Relaxed structures from a DFT study of Sb substituting for Si at the coincidence interface of Si-terminated NiSi2(111) with O-terminated α-quartz SiO2(0001)

They can include metastable forms and reference structures, such as a clean host or a free molecule. Learned potentials proposed many of the starting structures, and made any amorphous part.

A slab (Ni37O48SbSi93), relaxed in r2SCAN with the first 33 atoms held:
179
Lattice="9.52 3.2978 0 -7.616 6.5957 0 0 0 39.83" pbc="T T F"
Si -4.753 6.442 14.971
Si -0.022 7.899 14.964
Si -1.244 3.285 15.147
Si 3.394 4.51 15.31
O 3.27 1.289 15.575
O 0.032 6.485 15.743
O -1.68 4.636 15.944
O 0.027 9.118 16.041
O -0.311 2.35 16.1
O 2.839 5.8 16.13
O -5.038 5.407 16.185
O 3.867 3.497 16.533
Si -0.934 5.776 16.896
Si 3.783 1.877 17.036
Si 0.15 2.378 17.685
Si 2.154 5.787 17.652
Si 0.15 8.963 17.681
Si -5.512 5.615 17.757
Si 5.957 5.669 17.897
Ni -1.815 7.686 18.267
Ni 2.075 1.288 18.502
Ni 4.016 4.518 18.508
Ni 0.282 4.607 18.478
Ni 7.779 4.514 18.612
Ni 2.062 7.893 18.561
Ni -3.65 4.499 18.675
Si 0.188 0.184 19.118
Si 5.871 3.309 19.104
Si 3.953 6.721 19.136
Si 2.116 3.443 19.202
Si -1.652 3.479 19.181
Si -3.659 6.703 19.183
Si 0.157 6.785 19.164
O 6.504 5.009 6.501
O -1.659 6.459 6.521
O 2.999 8.06 6.522
O 1.875 3.201 6.594
O 7.267 3.97 7.474
O 2.55 2.155 7.622
O 3.384 6.952 7.63
O -1.052 5.493 7.661
Si 6.28 5.1 8.099
Si -2.124 6.652 8.059
Si 2.553 8.284 8.06
Si 1.557 3.318 8.175
O -3.596 6.273 8.534
O 1.027 8.223 8.507
O 0.138 2.887 8.772
O 4.909 4.624 8.765
O -2.548 2.986 8.958
O -6.211 6.033 9.014
O -1.572 7.86 8.973
O 2.23 4.48 9.076
Si -0.126 8.191 9.628
Si -1.13 3.168 9.731
Si -4.752 6.303 9.654
Si 3.671 4.711 9.791
O -0.966 4.657 10.333
O 2.783 1.157 10.359
O 7.36 3.014 10.397
O 3.714 6.163 10.494
O -4.42 5.135 10.733
O 0.252 7.015 10.676
O 3.823 3.551 10.913
O -1.152 2.105 10.95
Si -0.33 5.696 11.401
Si 3.157 2.209 11.523
Si 4.39 7.21 11.524
Si 7.907 3.99 11.572
O 9.21 3.335 12.246
O 0.897 5.054 12.246
O 1.782 2.583 12.303
O -1.568 6.124 12.334
O 3.195 7.806 12.409
O 4.255 1.544 12.489
O 5.473 6.483 12.477
O 6.727 4.204 12.672
Si 1.13 3.761 13.207
Si 2.364 8.91 13.216
Si -2.459 7.065 13.275
Si 5.929 5.334 13.522
O -0.34 3.454 13.808
O 1.26 8.06 14.027
O -3.475 6.052 14.054
O -6.126 6.487 14.112
O -1.446 7.939 14.193
O 4.629 4.768 14.309
O 2.152 3.993 14.433
O -2.619 2.599 14.68
Si -1.746 7.788 20.621
Si 0.228 4.541 20.742
Si 4.002 4.475 20.738
Si 2.103 1.246 20.753
Si 7.817 4.534 20.819
Si 2.093 7.835 20.787
Si -3.571 4.551 20.857
Ni 5.907 3.387 21.526
Ni 4.013 6.691 21.527
Ni 0.201 0.143 21.59
Ni -1.667 3.432 21.6
Ni 2.108 3.435 21.616
Ni -3.621 6.739 21.6
Ni 0.173 6.744 21.563
Si 0.214 2.329 22.327
Si 4.005 2.325 22.305
Si -5.522 5.61 22.296
Si -1.701 5.641 22.311
Si 2.085 5.64 22.289
Si 5.925 5.609 22.278
Si 0.195 8.929 22.295
Si 5.897 3.425 23.847
Si 0.193 0.134 23.901
Si -1.689 3.438 23.896
Si 2.111 3.424 23.906
Si -3.614 6.706 23.89
Si 0.198 6.742 23.87
Si 4 6.71 23.856
Ni 4.016 2.304 24.636
Ni -5.521 5.587 24.646
Ni -1.691 5.634 24.642
Ni 2.091 5.641 24.638
Ni 5.91 5.632 24.612
Ni 0.179 8.945 24.632
Ni 0.204 2.335 24.663
Si 2.102 1.188 25.393
Si -3.598 4.525 25.417
Si 0.219 4.541 25.439
Si 4.004 4.527 25.35
Si 7.793 4.552 25.418
Si -1.698 7.819 25.425
Si 2.079 7.828 25.416
Si 4.001 2.247 26.959
Si 0.196 2.323 26.985
Si -1.643 5.637 26.974
Si 5.814 5.688 27.031
Si 0.159 8.962 26.968
Si -5.521 5.459 27.073
Si 2.195 5.683 27.059
Ni 4.009 4.397 27.593
Ni 2.083 1.152 27.664
Ni 0.237 4.528 27.744
Ni -3.479 4.577 27.695
Ni 7.793 4.572 27.707
Ni -1.688 7.811 27.744
Ni 1.966 7.869 27.692
Si 2.122 3.375 28.42
Si 0.178 0.115 28.491
Si 5.898 3.436 28.459
Si -3.614 6.722 28.506
Si -1.68 3.442 28.554
Si 0.198 6.711 28.586
Ni 3.993 6.722 28.615
Si 3.953 4.709 29.872
Si 2.101 1.203 29.997
Si -3.773 4.465 30.017
Si 7.825 4.484 30.033
Si 2.225 7.743 30.037
Si 0.176 4.544 30.113
Si -1.705 7.84 30.109
Ni 2.103 3.43 30.637
Ni 5.852 3.466 30.691
Ni 0.198 0.103 30.755
Ni -3.612 6.715 30.774
Ni -1.7 3.385 30.875
Ni 0.195 6.726 30.882
Ni 3.94 6.674 31.132
Si 3.919 2.259 31.552
Si -1.749 5.648 31.581
Si 5.977 5.612 31.6
Si 0.162 8.943 31.592
Si 0.344 2.261 31.684
Si 1.965 5.504 31.797
Ni 4.129 4.4 32.237
Sb -5.528 5.759 32.223
Si -1.502 2.137 33.146
Si 2.075 3.452 33.117
Si 6.36 3.593 33.144
Si -2.617 4.116 33.189
Si 4.545 6.655 33.441

A slab (Ni37O48SbSi93), relaxed in r2SCAN with the first 33 atoms held:
179
Lattice="9.52 3.2978 0 -7.616 6.5957 0 0 0 39.83" pbc="T T F"
Si -4.753 6.442 14.971
Si -0.022 7.899 14.964
Si -1.244 3.285 15.147
Si 3.394 4.51 15.31
O 3.27 1.289 15.575
O 0.032 6.485 15.743
O -1.68 4.636 15.944
O 0.027 9.118 16.041
O -0.311 2.35 16.1
O 2.839 5.8 16.13
O -5.038 5.407 16.185
O 3.867 3.497 16.533
Si -0.934 5.776 16.896
Si 3.783 1.877 17.036
Si 0.15 2.378 17.685
Si 2.154 5.787 17.652
Si 0.15 8.963 17.681
Si -5.512 5.615 17.757
Si 5.957 5.669 17.897
Ni -1.815 7.686 18.267
Ni 2.075 1.288 18.502
Ni 4.016 4.518 18.508
Ni 0.282 4.607 18.478
Ni 7.779 4.514 18.612
Ni 2.062 7.893 18.561
Ni -3.65 4.499 18.675
Si 0.188 0.184 19.118
Si 5.871 3.309 19.104
Si 3.953 6.721 19.136
Si 2.116 3.443 19.202
Si -1.652 3.479 19.181
Si -3.659 6.703 19.183
Si 0.157 6.785 19.164
O 6.503 5.009 6.499
O -1.655 6.474 6.519
O 3 8.056 6.521
O 1.881 3.208 6.594
O 7.271 3.975 7.473
O 2.554 2.161 7.623
O 3.385 6.951 7.631
O -1.048 5.503 7.657
Si 6.283 5.106 8.097
Si -2.119 6.662 8.058
Si 2.557 8.284 8.06
Si 1.562 3.325 8.175
O -3.591 6.283 8.532
O 1.031 8.227 8.51
O 0.141 2.896 8.771
O 4.916 4.628 8.769
O -2.545 2.996 8.951
O -6.205 6.035 9.01
O -1.567 7.867 8.977
O 2.235 4.486 9.077
Si -0.121 8.197 9.632
Si -1.129 3.179 9.727
Si -4.747 6.306 9.652
Si 3.677 4.713 9.794
O -0.964 4.668 10.329
O 2.781 1.156 10.363
O 7.368 3.02 10.4
O 3.721 6.162 10.5
O -4.412 5.135 10.726
O 0.256 7.021 10.681
O -1.154 2.117 10.947
O 3.825 3.55 10.913
Si -0.328 5.702 11.402
Si 3.157 2.21 11.525
Si 4.384 7.224 11.523
Si 7.898 4.007 11.573
O 0.896 5.056 12.247
O 1.782 2.586 12.303
O 9.192 3.365 12.276
O -1.569 6.128 12.333
O 3.173 7.835 12.375
O 4.253 1.547 12.493
O 5.453 6.512 12.502
O 6.704 4.225 12.655
Si 1.129 3.763 13.207
Si 2.356 8.922 13.216
Si -2.46 7.067 13.276
Si 5.92 5.348 13.524
O -0.34 3.456 13.809
O 1.263 8.058 14.029
O -3.473 6.053 14.056
O -6.124 6.485 14.112
O -1.446 7.941 14.193
O 4.629 4.77 14.312
O 2.152 3.994 14.433
O -2.619 2.599 14.68
Si -1.747 7.789 20.622
Si 0.227 4.541 20.739
Si 3.998 4.477 20.739
Si 2.098 1.249 20.752
Si 7.812 4.538 20.818
Si 2.09 7.842 20.787
Si -3.568 4.555 20.856
Ni 5.903 3.39 21.53
Ni 4.012 6.697 21.52
Ni 0.193 0.15 21.596
Ni -1.666 3.436 21.609
Ni 2.104 3.436 21.622
Ni -3.624 6.744 21.602
Ni 0.173 6.743 21.564
Si 0.213 2.333 22.341
Si 4.001 2.328 22.316
Si -5.527 5.616 22.295
Si -1.705 5.646 22.316
Si 2.088 5.642 22.293
Si 5.921 5.614 22.278
Si 0.191 8.928 22.295
Si 0.181 0.137 23.906
Si -1.689 3.444 23.905
Si 2.106 3.426 23.911
Si 5.89 3.433 23.85
Si -3.622 6.716 23.893
Si 0.196 6.737 23.871
Si 3.997 6.722 23.851
Ni 4.008 2.313 24.648
Ni -5.534 5.597 24.643
Ni 2.103 5.644 24.639
Ni 5.9 5.647 24.611
Ni 0.167 8.933 24.629
Ni 0.202 2.334 24.691
Ni -1.699 5.643 24.652
Si 2.104 1.188 25.417
Si -3.612 4.539 25.416
Si 4.007 4.532 25.372
Si 7.776 4.545 25.397
Si 0.219 4.553 25.43
Si -1.713 7.825 25.444
Si 2.073 7.83 25.422
Si 0.19 2.328 27.007
Si 3.989 2.253 26.974
Si -1.654 5.652 26.988
Si 5.797 5.714 27.033
Si 0.133 8.956 26.97
Si -5.536 5.483 27.073
Si 2.205 5.697 27.06
Ni 4.021 4.401 27.618
Ni 2.088 1.155 27.699
Ni -3.509 4.615 27.696
Ni 0.249 4.554 27.722
Ni 7.745 4.559 27.669
Ni 1.956 7.885 27.698
Ni -1.716 7.821 27.769
Si 0.14 0.151 28.446
Si 2.125 3.387 28.445
Si -1.694 3.44 28.453
Si 5.884 3.43 28.549
Si -3.613 6.724 28.586
Si 0.183 6.74 28.595
Ni 3.984 6.729 28.591
Si 3.947 4.762 29.869
Si 7.761 4.514 30.013
Si 2.238 7.771 30.05
Si 2.119 1.198 30.053
Si -3.713 4.443 30.066
Si 0.209 4.583 30.074
Si -1.736 7.834 30.15
Ni 0.154 0.174 30.669
Ni -1.679 3.38 30.678
Ni 2.1 3.423 30.678
Ni 5.913 3.484 30.816
Ni -3.64 6.7 30.894
Ni 0.203 6.748 30.9
Ni 4.002 6.778 31.141
Si 0.204 2.335 31.515
Si -1.719 5.554 31.632
Si -5.596 5.692 31.732
Si 0.258 8.943 31.703
Si 2.013 5.628 31.785
Si 5.954 5.749 31.916
Si 3.941 2.145 31.977
Ni 3.992 4.446 32.08
Si 0.218 0.082 33.027
Si 2.063 3.463 33.011
Si -1.762 3.58 33.038
Sb 5.94 3.267 33.443
Si 0.163 2.372 33.975

A slab (Ni37O48Si94), relaxed in r2SCAN with the first 33 atoms held:
179
Lattice="9.52 3.2978 0 -7.616 6.5957 0 0 0 39.83" pbc="T T F"
Si -4.753 6.442 14.971
Si -0.022 7.899 14.964
Si -1.244 3.285 15.147
Si 3.394 4.51 15.31
O 3.27 1.289 15.575
O 0.032 6.485 15.743
O -1.68 4.636 15.944
O 0.027 9.118 16.041
O -0.311 2.35 16.1
O 2.839 5.8 16.13
O -5.038 5.407 16.185
O 3.867 3.497 16.533
Si -0.934 5.776 16.896
Si 3.783 1.877 17.036
Si 0.15 2.378 17.685
Si 2.154 5.787 17.652
Si 0.15 8.963 17.681
Si -5.512 5.615 17.757
Si 5.957 5.669 17.897
Ni -1.815 7.686 18.267
Ni 2.075 1.288 18.502
Ni 4.016 4.518 18.508
Ni 0.282 4.607 18.478
Ni 7.779 4.514 18.612
Ni 2.062 7.893 18.561
Ni -3.65 4.499 18.675
Si 0.188 0.184 19.118
Si 5.871 3.309 19.104
Si 3.953 6.721 19.136
Si 2.116 3.443 19.202
Si -1.652 3.479 19.181
Si -3.659 6.703 19.183
Si 0.157 6.785 19.164
O 6.502 5.006 6.498
O -1.655 6.473 6.518
O 2.999 8.058 6.521
O 1.878 3.208 6.592
O 7.271 3.972 7.473
O 2.552 2.16 7.618
O 3.387 6.952 7.629
O -1.049 5.502 7.655
Si 6.283 5.103 8.097
Si -2.119 6.66 8.057
Si 2.557 8.284 8.06
Si 1.561 3.323 8.174
O -3.592 6.281 8.53
O 1.031 8.223 8.51
O 0.141 2.894 8.771
O 4.916 4.625 8.769
O -2.545 2.993 8.951
O -6.206 6.035 9.01
O -1.567 7.864 8.977
O 2.235 4.483 9.076
Si -0.122 8.195 9.632
Si -1.129 3.177 9.727
Si -4.748 6.307 9.651
Si 3.676 4.713 9.793
O -0.964 4.666 10.327
O 2.784 1.16 10.357
O 7.368 3.02 10.397
O 3.721 6.165 10.495
O -4.414 5.138 10.728
O 0.254 7.021 10.683
O -1.154 2.116 10.948
O 3.825 3.553 10.916
Si -0.328 5.699 11.401
Si 3.159 2.21 11.524
Si 4.386 7.222 11.521
Si 7.9 4.003 11.572
O 0.898 5.052 12.244
O 1.783 2.582 12.304
O 9.196 3.358 12.268
O -1.566 6.122 12.338
O 3.178 7.828 12.382
O 4.256 1.543 12.488
O 5.458 6.505 12.494
O 6.709 4.22 12.658
Si 1.13 3.761 13.207
Si 2.358 8.919 13.215
Si -2.458 7.065 13.275
Si 5.923 5.345 13.522
O -0.339 3.455 13.808
O 1.262 8.058 14.028
O -3.474 6.052 14.056
O -6.125 6.485 14.112
O -1.446 7.941 14.193
O 4.628 4.77 14.311
O 2.152 3.993 14.433
O -2.619 2.599 14.68
Si -1.746 7.789 20.623
Si 0.227 4.54 20.739
Si 4 4.477 20.739
Si 2.099 1.248 20.752
Si 7.814 4.536 20.818
Si 2.09 7.842 20.787
Si -3.567 4.554 20.856
Ni 5.905 3.389 21.533
Ni 4.013 6.698 21.522
Ni 0.195 0.149 21.598
Ni -1.665 3.434 21.608
Ni 2.106 3.436 21.62
Ni -3.623 6.742 21.603
Ni 0.173 6.742 21.562
Si 0.216 2.332 22.341
Si 4.002 2.326 22.315
Si -5.525 5.615 22.298
Si -1.704 5.644 22.315
Si 2.087 5.642 22.292
Si 5.922 5.614 22.277
Si 0.194 8.927 22.295
Si 0.186 0.136 23.907
Si -1.686 3.44 23.905
Si 2.111 3.427 23.909
Si 5.894 3.431 23.853
Si -3.619 6.713 23.895
Si 0.194 6.736 23.871
Si 3.998 6.723 23.852
Ni 4.013 2.311 24.648
Ni -5.53 5.597 24.649
Ni -1.698 5.637 24.65
Ni 2.1 5.645 24.636
Ni 5.901 5.646 24.611
Ni 0.171 8.931 24.629
Ni 0.212 2.335 24.688
Si 2.109 1.188 25.423
Si -3.609 4.538 25.422
Si 4.006 4.531 25.361
Si 7.784 4.546 25.387
Si 0.22 4.552 25.435
Si -1.708 7.82 25.441
Si 2.077 7.829 25.426
Si 0.202 2.329 27.007
Si 3.997 2.252 26.976
Si -1.652 5.645 26.989
Si 5.802 5.713 27.035
Si 0.14 8.953 26.97
Si -5.53 5.483 27.081
Si 2.203 5.697 27.06
Ni 4.017 4.405 27.602
Ni 2.1 1.155 27.709
Ni -3.505 4.611 27.705
Ni 0.249 4.554 27.728
Ni 7.758 4.562 27.651
Ni 1.963 7.883 27.704
Ni -1.709 7.81 27.762
Si 0.146 0.151 28.448
Si 2.129 3.389 28.449
Si -1.69 3.436 28.463
Si 5.89 3.43 28.514
Si -3.605 6.72 28.603
Si 0.19 6.741 28.609
Ni 3.987 6.727 28.601
Si 3.959 4.758 29.858
Si 7.767 4.506 29.998
Si 2.131 1.2 30.072
Si -3.699 4.448 30.08
Si 0.203 4.584 30.084
Si -1.723 7.836 30.149
Si 2.248 7.766 30.064
Ni 0.154 0.166 30.669
Ni -1.679 3.365 30.691
Ni 2.093 3.432 30.678
Ni 5.901 3.489 30.764
Ni -3.626 6.712 30.916
Ni 0.211 6.753 30.919
Ni 4.032 6.767 31.149
Si 0.213 2.323 31.52
Si -1.711 5.544 31.643
Si -5.6 5.688 31.73
Si 2.024 5.626 31.798
Si 0.204 8.974 31.761
Si 5.974 5.668 32.003
Si 4.034 2.145 32.07
Ni 3.996 4.44 32.065
Si 0.204 0.076 33.023
Si 2.091 3.428 33.006
Si -1.731 3.554 33.044
Si 5.94 3.353 33.158
Si 0.188 2.352 33.986

A slab (Ni37O48SbSi93), relaxed in r2SCAN with the first 33 atoms held:
179
Lattice="9.52 3.2978 0 -7.616 6.5957 0 0 0 39.83" pbc="T T F"
Si -4.753 6.442 14.971
Si -0.022 7.899 14.964
Si -1.244 3.285 15.147
Si 3.394 4.51 15.31
O 3.27 1.289 15.575
O 0.032 6.485 15.743
O -1.68 4.636 15.944
O 0.027 9.118 16.041
O -0.311 2.35 16.1
O 2.839 5.8 16.13
O -5.038 5.407 16.185
O 3.867 3.497 16.533
Si -0.934 5.776 16.896
Si 3.783 1.877 17.036
Si 0.15 2.378 17.685
Si 2.154 5.787 17.652
Si 0.15 8.963 17.681
Si -5.512 5.615 17.757
Si 5.957 5.669 17.897
Ni -1.815 7.686 18.267
Ni 2.075 1.288 18.502
Ni 4.016 4.518 18.508
Ni 0.282 4.607 18.478
Ni 7.779 4.514 18.612
Ni 2.062 7.893 18.561
Ni -3.65 4.499 18.675
Si 0.188 0.184 19.118
Si 5.871 3.309 19.104
Si 3.953 6.721 19.136
Si 2.116 3.443 19.202
Si -1.652 3.479 19.181
Si -3.659 6.703 19.183
Si 0.157 6.785 19.164
O 6.503 5.008 6.5
O -1.656 6.469 6.52
O 3 8.058 6.522
O 1.878 3.207 6.593
O 7.27 3.972 7.474
O 2.552 2.159 7.62
O 3.388 6.952 7.632
O -1.05 5.499 7.659
Si 6.282 5.102 8.098
Si -2.122 6.658 8.058
Si 2.555 8.284 8.061
Si 1.56 3.322 8.175
O -3.595 6.279 8.53
O 1.029 8.222 8.509
O 0.14 2.892 8.771
O 4.913 4.624 8.768
O -2.546 2.991 8.954
O -6.209 6.035 9.012
O -1.569 7.863 8.976
O 2.233 4.482 9.077
Si -0.123 8.194 9.631
Si -1.129 3.174 9.728
Si -4.75 6.306 9.652
Si 3.675 4.712 9.793
O -0.964 4.664 10.329
O 2.783 1.159 10.357
O 7.366 3.019 10.396
O 3.72 6.164 10.495
O -4.415 5.138 10.729
O 0.253 7.02 10.682
O -1.153 2.113 10.948
O 3.824 3.552 10.916
Si -0.328 5.698 11.402
Si 3.158 2.209 11.524
Si 4.388 7.219 11.522
Si 7.902 4 11.572
O 0.899 5.052 12.245
O 1.783 2.582 12.304
O 9.2 3.352 12.262
O -1.566 6.121 12.338
O 3.183 7.822 12.389
O 4.256 1.542 12.487
O 5.463 6.501 12.49
O 6.714 4.216 12.661
Si 1.131 3.761 13.207
Si 2.359 8.916 13.216
Si -2.458 7.064 13.275
Si 5.924 5.343 13.522
O -0.34 3.454 13.808
O 1.262 8.058 14.028
O -3.474 6.052 14.055
O -6.125 6.486 14.112
O -1.446 7.941 14.193
O 4.628 4.77 14.309
O 2.151 3.993 14.434
O -2.619 2.598 14.68
Si -1.746 7.787 20.62
Si 0.227 4.542 20.742
Si 4.002 4.475 20.738
Si 2.104 1.247 20.753
Si 7.817 4.533 20.819
Si 2.093 7.835 20.788
Si -3.573 4.55 20.857
Ni 5.908 3.386 21.524
Ni 4.011 6.69 21.529
Ni 0.203 0.144 21.588
Ni -1.668 3.432 21.598
Ni 2.107 3.437 21.614
Ni -3.621 6.739 21.6
Ni 0.173 6.745 21.566
Si 0.214 2.331 22.326
Si 4.005 2.326 22.3
Si -5.521 5.61 22.295
Si -1.702 5.64 22.31
Si 2.083 5.64 22.293
Si 5.925 5.608 22.275
Si 0.197 8.931 22.294
Si 5.899 3.425 23.845
Si 0.198 0.137 23.9
Si -1.69 3.437 23.894
Si 2.109 3.429 23.904
Si -3.613 6.708 23.89
Si 0.197 6.745 23.873
Si 3.998 6.71 23.858
Ni 4.013 2.308 24.628
Ni -5.518 5.589 24.644
Ni -1.692 5.631 24.641
Ni 2.087 5.644 24.646
Ni 5.909 5.63 24.607
Ni 0.187 8.951 24.63
Ni 0.204 2.339 24.663
Si 2.102 1.19 25.388
Si -3.599 4.52 25.416
Si 0.216 4.543 25.448
Si 4.002 4.529 25.351
Si 7.793 4.557 25.42
Si -1.695 7.824 25.407
Si 2.084 7.831 25.422
Si 3.999 2.255 26.949
Si 0.195 2.33 26.985
Si -1.651 5.636 26.972
Si 5.814 5.684 27.027
Si 0.172 8.969 26.965
Si -5.518 5.468 27.073
Si 2.188 5.686 27.067
Ni 4.004 4.401 27.594
Ni 2.081 1.16 27.657
Ni -3.489 4.57 27.698
Ni 7.792 4.582 27.712
Ni -1.681 7.822 27.71
Ni 1.98 7.878 27.703
Ni 0.224 4.532 27.759
Si 2.115 3.379 28.426
Si 5.899 3.439 28.45
Si 0.172 0.13 28.494
Si -3.603 6.728 28.464
Si -1.687 3.442 28.573
Si 0.199 6.721 28.567
Ni 3.988 6.712 28.637
Si 3.954 4.684 29.871
Si 2.106 1.205 29.992
Si -3.776 4.438 30.02
Si 7.835 4.492 30.049
Si 0.175 4.536 30.133
Si 2.239 7.741 30.053
Si -1.685 7.834 30.066
Ni 2.097 3.407 30.653
Ni 5.876 3.436 30.681
Ni -3.608 6.687 30.719
Ni 0.236 0.106 30.767
Ni -1.733 3.397 30.911
Ni 0.22 6.75 30.857
Ni 3.957 6.635 31.164
Si 3.939 2.187 31.511
Si 5.945 5.579 31.632
Si -5.496 5.687 31.599
Si -1.708 5.7 31.551
Si 0.19 8.964 31.612
Si 0.335 2.23 31.75
Si 1.97 5.514 31.783
Ni 4.09 4.271 32.18
Si 2.032 3.51 33.131
Si -1.573 2.171 33.168
Si 6.312 3.594 33.159
Si -2.466 4.27 33.22
Sb 4.431 7.391 33.592

A slab (Ni37O48SbSi93), relaxed in r2SCAN with the first 33 atoms held:
179
Lattice="9.52 3.2978 0 -7.616 6.5957 0 0 0 39.83" pbc="T T F"
Si -4.753 6.442 14.971
Si -0.022 7.899 14.964
Si -1.244 3.285 15.147
Si 3.394 4.51 15.31
O 3.27 1.289 15.575
O 0.032 6.485 15.743
O -1.68 4.636 15.944
O 0.027 9.118 16.041
O -0.311 2.35 16.1
O 2.839 5.8 16.13
O -5.038 5.407 16.185
O 3.867 3.497 16.533
Si -0.934 5.776 16.896
Si 3.783 1.877 17.036
Si 0.15 2.378 17.685
Si 2.154 5.787 17.652
Si 0.15 8.963 17.681
Si -5.512 5.615 17.757
Si 5.957 5.669 17.897
Ni -1.815 7.686 18.267
Ni 2.075 1.288 18.502
Ni 4.016 4.518 18.508
Ni 0.282 4.607 18.478
Ni 7.779 4.514 18.612
Ni 2.062 7.893 18.561
Ni -3.65 4.499 18.675
Si 0.188 0.184 19.118
Si 5.871 3.309 19.104
Si 3.953 6.721 19.136
Si 2.116 3.443 19.202
Si -1.652 3.479 19.181
Si -3.659 6.703 19.183
Si 0.157 6.785 19.164
O 6.496 5.014 6.5
O -1.65 6.468 6.522
O 3.002 8.049 6.527
O 1.872 3.222 6.593
O 7.266 3.977 7.471
O 2.547 2.167 7.614
O 3.392 6.95 7.642
O -1.047 5.498 7.662
Si 6.278 5.106 8.099
Si -2.118 6.658 8.06
Si 2.558 8.283 8.064
Si 1.556 3.328 8.176
O -3.594 6.282 8.528
O 1.031 8.224 8.51
O 0.138 2.894 8.773
O 4.912 4.622 8.772
O -2.55 2.993 8.956
O -6.207 6.038 9.012
O -1.567 7.863 8.979
O 2.231 4.484 9.083
Si -0.121 8.194 9.633
Si -1.132 3.177 9.729
Si -4.748 6.308 9.651
Si 3.674 4.714 9.797
O -0.967 4.667 10.33
O 2.785 1.162 10.356
O 7.368 3.019 10.399
O 3.721 6.166 10.498
O -4.412 5.139 10.729
O 0.256 7.02 10.684
O -1.155 2.116 10.95
O 3.822 3.555 10.921
Si -0.326 5.698 11.403
Si 3.159 2.209 11.525
Si 4.388 7.223 11.523
Si 7.9 4.003 11.574
O 0.9 5.049 12.244
O 1.783 2.578 12.307
O 9.197 3.359 12.269
O -1.562 6.121 12.342
O 3.181 7.829 12.384
O 4.257 1.542 12.487
O 5.461 6.507 12.496
O 6.709 4.219 12.659
Si 1.131 3.759 13.208
Si 2.358 8.919 13.216
Si -2.458 7.065 13.277
Si 5.923 5.346 13.523
O -0.34 3.454 13.808
O 1.262 8.057 14.027
O -3.474 6.052 14.055
O -6.126 6.486 14.114
O -1.447 7.942 14.195
O 4.627 4.771 14.31
O 2.151 3.992 14.435
O -2.619 2.597 14.682
Si -1.745 7.787 20.621
Si 0.229 4.538 20.74
Si 4.004 4.476 20.738
Si 2.106 1.247 20.753
Si 7.816 4.534 20.819
Si 2.094 7.835 20.788
Si -3.568 4.551 20.856
Ni 5.908 3.386 21.529
Ni 4.016 6.694 21.525
Ni 0.203 0.145 21.586
Ni -1.666 3.432 21.604
Ni 2.111 3.436 21.616
Ni -3.62 6.739 21.602
Ni 0.174 6.739 21.559
Si 0.218 2.33 22.327
Si 4.006 2.324 22.309
Si -5.521 5.611 22.296
Si -1.701 5.641 22.313
Si 2.088 5.641 22.289
Si 5.925 5.609 22.278
Si 0.198 8.925 22.287
Si 5.899 3.422 23.849
Si 0.196 0.136 23.898
Si -1.686 3.436 23.9
Si 2.117 3.429 23.906
Si -3.612 6.706 23.892
Si 0.2 6.736 23.867
Si 4.006 6.714 23.856
Ni 4.016 2.303 24.64
Ni -5.522 5.591 24.645
Ni -1.692 5.63 24.646
Ni 2.102 5.65 24.637
Ni 5.91 5.63 24.613
Ni 0.186 8.935 24.616
Ni 0.214 2.338 24.664
Si 2.103 1.186 25.409
Si -3.603 4.525 25.415
Si 0.227 4.549 25.432
Si 4.006 4.526 25.354
Si 7.8 4.544 25.393
Si -1.694 7.818 25.42
Si 2.082 7.83 25.433
Si 3.998 2.244 26.965
Si 0.2 2.332 26.986
Si -1.641 5.638 26.982
Si 5.812 5.688 27.038
Si 0.162 8.951 26.954
Si -5.523 5.473 27.077
Si 2.206 5.698 27.067
Ni 4.008 4.39 27.595
Ni 2.075 1.156 27.687
Ni 0.257 4.549 27.728
Ni -3.489 4.585 27.693
Ni 7.795 4.557 27.661
Ni -1.686 7.811 27.733
Ni 1.969 7.886 27.722
Si 2.116 3.38 28.445
Si 5.906 3.426 28.448
Si 0.161 0.134 28.517
Si -1.664 3.434 28.48
Si -3.607 6.728 28.502
Si 0.188 6.721 28.596
Ni 3.99 6.709 28.585
Si 3.954 4.697 29.863
Si 2.084 1.212 30.04
Si -3.751 4.466 30.03
Si 7.83 4.476 30
Si 0.184 4.55 30.118
Si 2.216 7.749 30.071
Si -1.713 7.821 30.132
Ni -1.684 3.374 30.735
Ni 2.1 3.434 30.676
Ni 5.868 3.465 30.68
Ni 0.212 0.113 30.804
Ni -3.647 6.705 30.76
Ni 0.181 6.744 30.887
Ni 3.956 6.666 31.121
Si 5.937 5.66 31.526
Si 3.922 2.216 31.57
Si -1.792 5.573 31.594
Si 0.164 8.984 31.634
Si 0.272 2.28 31.74
Si -5.524 5.661 31.672
Si 1.958 5.545 31.817
Ni 4.097 4.335 32.177
Si -1.739 2.532 33.051
Si 2.02 3.521 33.136
Si 6.329 3.747 33.117
Si 4.385 7.21 33.354
Sb -2.627 4.787 33.99
